First-principles data

| Compound | Space group | System | Theory | Result |
|---|---|---|---|---|
| rhombohedral ordered In0.25Ga0.75BO3 | No. 155 | - | G0W0 from r2SCAN | theoretical G₀W₀ quasiparticle band gap 5.37 eV |
| orthorhombic Zr4GeN2 | No. 63 | - | r2SCAN | heat of formation -1.42 eV atom⁻¹ |
| BiFeO3 | P4mm | (100) surface | r2SCAN+U+rVV10 | γ_surf 1.21 J/m^2 |
| orthorhombic W2Be3Si | No. 63 | - | r2SCAN | crystal density 10.72 g/cc; signed distance to the hull of all other phases (positive above) 34 meV per atom; atomisation energy per atom 5.62 eV atom⁻¹; total DOS at the Fermi energy 0.33 per eV per atom |
| tetragonal ZnAl4SiAs6 | No. 122 | - | HSEsol | theoretical minimum direct band gap 1.85 eV; theoretical electronic band gap Eg with SOC included 1.76 eV; crystal density 4.09 g/cc; signed distance to the hull of all other phases (positive above) 11 meV per atom |
| trigonal Ni8Cr2O11(0001) surface | No. 147 | - | r2SCAN+U | γ_surf 1.46 J/m^2 |
| orthorhombic Sc5PdGe2 | No. 63 | - | r2SCAN | crystal density 4.90 g/cc; signed distance to the hull of all other phases (positive above) 27 meV per atom; atomisation energy per atom 4.83 eV atom⁻¹; total DOS at the Fermi energy 0.40 per eV per atom |
| HfTa2Au | P4/nmm | (001) surface | the study of adsorption in HSE06+D4 (starting from r2SCAN's structures) | HSE06-D4 adsorption energy of CO -0.96 eV |